Computed values

- InGaSSe (space group R3m), sheet, 2 layers: PET-OMat-S+D3(BJ) (machine-learned potential) energy of cleavage 0.31 J m⁻²